Simulation summary

PBEsol on r2SCAN geometries predicts that an N vacancy (4.2 Å into the electrode from the electrode's outer plane; nearest its centre are Ti at 2.2 Å, Ti at 2.2 Å and Ti at 2.2 Å) in a stack of amorphous HfO2 film with TiN(001) top and bottom electrodes (remark: atoms' shifts narrowly missed their lab check; one small model of the interface; the stack has a lower, rebuilt form) has an initial-state contribution to the defect-induced Ti 2p binding-energy shift ΔEB, averaged over 6 atoms at a distance of 2.2 Å from the defect center of -0.30 eV, a defect-induced N 1s BE shift in the initial-state approximation (one atom, 2.9 Å from the defect center) of 0.03 eV and an initial-state contribution to the defect-induced N 1s binding-energy shift ΔEB, averaged over 10 atoms at a distance of 3.0 Å from the defect center of 0.03 eV.
PBEsol on r2SCAN geometries gives Ti on Hf's site (2.1 Å into the amorphous HfO2 from the electrode's outer plane; nearest its centre are Ti at 0.0 Å, O at 1.9 Å and O at 2.0 Å) in a stack of a-HfO2/a-SiO2 between TiN(001) electrodes with 1.7 extra O atoms per nm² (remark: atoms' shifts narrowly missed their lab check; one small model of the interface; includes a wider rearrangement of the stack) a defect-induced Ti 2p BE shift in the initial-state approximation (one atom, 2.9 Å from the defect center) of -0.04 eV, an initial-state contribution to the defect-induced Ti 2p binding-energy shift ΔEB, averaged over 2 atoms at a distance of 3.0 Å from the defect center of -0.05 eV, a defect-induced Ti 2p BE shift in the initial-state approximation (one atom, 3.1 Å from the defect center) of -0.09 eV, an initial-state ΔBE(Hf 4f) due to the defect (single atom, lower ΔBE of 2 site types 3.2 Å from defect center) of -0.28 eV, an initial-state contribution to the defect-induced Hf 4f binding-energy shift ΔEB of an individual atom 3.2 Å from the defect center (algebraically higher of 2 distinct shifts at that distance) of 0.06 eV and a defect-induced Hf 4f BE shift in the initial-state approximation (one atom, 3.3 Å from the defect center) of -0.07 eV.